Calculated properties

r²SCAN run on (0 1 0) monoclinic Ga3AlN2P2 surface in Cm, 5.3 Å film finished: E_vac − E_CBM = 4.3 eV
r²SCAN run on (0 1 0) orthorhombic Pb4SnS5 surface in Immm, 11.6 Å film finished: VBM depth below vacuum = 4.4 eV